DFT results

Co impurity at a coherent Ir(111)–Ru(0001) interface, areal solute density 1/0.77 nm⁻², commensurate 1:1 surface cells, θ = 0°, ε(Ru) = 0.5%, 0.5%
functional: RPBE
remark: not checked against measurements; an idealized interface, with no sites tried inside the Ru
E_seg at the most favorable segregation site, relative to a substitutional site in bulk Ir (negative if bound): 0.01 eV

Mg at the Σ5 (310)[001] symmetric tilt grain boundary in fcc Ir, substituting for Ir 2.9 Å from the boundary plane, one solute atom per 0.94 nm²
functional: DFT-r2SCAN
remark: this method missed its lab check
segregation energy from substitutional solution in bulk iridium (negative when the solute is bound): 0.09 eV

Sn at the coincidence-lattice interface between Ir(111) and Si-terminated 3C-SiC(111), substituting on the most compressed Ir site, one solute atom per 0.77 nm², matched at 4:3 surface cells, rotated by 30°, SiC strained by 1.9% and 1.9%
functional: DFT-r2SCAN
remark: not checked against measurements; an idealized interface, with no sites tried inside the SiC
segregation energy from substitutional solution in bulk iridium (negative when the solute is bound): -0.08 eV

Ti at the coincidence interface of Ir(111) with N-terminated wurtzite AlN(000-1), one solute atom per 0.77 nm², matched at 4:3 surface cells, rotated by 30°, AlN strained by 1% and 1%
functional: DFT-r2SCAN
remark: not checked against measurements; an idealized interface, with no sites tried inside the AlN
E_seg at the most favorable segregation site, relative to a substitutional site in bulk Ir (negative if bound): -0.40 eV

Mo at the coincidence interface of Ir(111) with β-Si3N4(0001), one solute atom per 1.60 nm², matched at 25:3 surface cells, rotated by 30°, Si3N4 strained by 3.2% and 3.2%
functional: DFT-r2SCAN
remark: not checked against measurements; an idealized interface, with no sites tried inside the Si3N4
E_seg at the most favorable segregation site, relative to a substitutional site in bulk Ir (negative if bound): -0.34 eV

interfacial Ti in the Ir(111)/N-TiN(111) coincidence interface (N-terminated TiN), Γ = 1/1.02 atoms/nm², 16:13 interface supercell, twisted by 13.9°, TiN lattice strained 0.8% and 0.8%
functional: DFT-r2SCAN
remark: not checked against measurements; an idealized interface, with no sites tried inside the TiN
E_seg at the most favorable segregation site, relative to a substitutional site in bulk Ir (negative if bound): -1.37 eV